monoclinic Sc2CuAgO4 (C2/m)
functional: hybrid DFT (HSE06)
calculated Eg^dir: 3.814 eV

cubic AgBC4N4 (silver tetracyanoborate) (P-43m), (001) in-plane biaxial strain of +0.8%
functional: DFT (PBEsol)
calculated Eg^dir: 4.213 eV

monoclinic C6H10S2 (P21/c), (001) in-plane biaxial strain of -0.75%
functional: HSE06+D3
calculated Eg^dir: 4.696 eV
direction-averaged hole mass mh (harmonic mean): 1.393 m0

tetragonal Ca2ZrTiO6 (P4/mmm)
functional: DD-r2SCANH
calculated Eg^dir: 4.114 eV